Computed values

GGA-PBEsol gives Ga substituting for Cd (site 2 of 2) in Cd2Zn3Te5 in Cm (1 in 6) (remark: doubtful: the moment doesn't fit the electron count, so bands are partly filled on this k-mesh) a net spin moment of the cell of 0.760 μB and a largest spin moment on one atom of 0.161 μB.